1. hexagonal Hf$_{5}$Ge$_{3}$Si [P6$_{3}$/mcm], pair: Ge Si: a learned potential minimum ΔE$_{swap}$ for one atom pair (MLIP energies and geometries, no DFT relaxation) 0.14 eV, MLIP energy of the most stable alternative ordering relative to the crystal (smallest cells, or any cell if clearly below the crystal, relaxed with the MLIP but not DFT) 8 meV/atom
2. tetragonal GaLaSi [I4$_{1}$md], pair: Ga Si: a learned potential minimum ΔE$_{swap}$ for one atom pair (MLIP energies and geometries, no DFT relaxation) 0.03 eV, MLIP energy of the most stable alternative ordering relative to the crystal (smallest cells, or any cell if clearly below the crystal, relaxed with the MLIP but not DFT) 0.0 meV/atom